gas-phase dissociation InMe3(NH3) → InMe3 + NH3; ωB97M-V//ωB97X-D3(BJ) (remark: not checked against measurements); dissociation energy at 0 K: 0.63 eV
reaction Ti(N(CH3)2)3(Cp)* → Ti(CH3NCH2)(N(CH3)2)2(Cp)* + H* on Si-terminated TiSi(210) (axes b < c < a); RPBE//rev-vdW-DF2 (remark: this method puts whole depositions too far uphill); reaction energy relative to isolated adsorbed species, without coadsorbate interactions: 0.68 eV
amorphous InGaZnO4 (a-InGaZnO4), O atom (bonded to 1 In, 2 Ga and 1 Zn; 3.07 Å from the defect) at an O vacancy holding one H (charge +1; as H on metal; the missing O was bonded to 1 In, 2 Ga and 1 Zn; nearest metals Zn at 2.0 Å, Ga at 2.2 Å, In at 2.3 Å, Zn at 3.3 Å and Ga at 3.4 Å); DFT-r2SCAN (remark: such values missed their lab check; a learned potential made the glass; includes a lasting rearrangement of the glass; the sign means little, as η is near 1); ¹⁷O quadrupolar coupling constant C_Q: 2.54 MHz; EFG asymmetry parameter η: 0.91
alpha-germanium telluride in R3m, Cl substitutional on Te (Cl_{Te}); r2SCAN+rVV10 with HSE06 band edges (remark: this method missed its lab check); max. stable charge state q: 1 e; lowest stable defect charge state: 0.00 e